Simulation summary

A surface Hf atom (bonded to 6 O, and to N of the adsorbate; 3.2 Å below the adsorbate-free surface's top heavy atom) beside intact adsorbed HNEtMe on amorphous HfO2 with 6.7 OH per nm² (coverage 0.84 per nm²) was studied in HSE06 ΔSCF on r²SCAN+rVV10 geometries (remark: its lab check passed, but had no case like this; one small patch, and a learned potential made the glass; less sure for a transition metal in a compound), where its core-level Hf 4f7/2 binding-energy shift (relative to the substrate's own line) equals 0.23 eV.
Within r²SCAN molecular dynamics, the recoil ejection of HCl from the surface of bare low-quartz SiO$_2$(0001), reconstructed with surface siloxane bridges, plus 7.0 added HCl per nm² (kick along the outward normal to the group HCl as a whole, which has no covalent bonds to the surface and whose Cl is outermost, 1.44 nm² cell at 0 K, one trajectory after a recoil of 0.1972 eV, the departing fragment being the kicked atoms with any ligands that hung on them, less any that have broken away) (remark: may be off, as the trajectory didn't conserve energy well) is found to have a greatest force pulling the departing fragment back of 0.10 eV/Å and a rise of the departing fragment at the greatest force of 1.72 Å.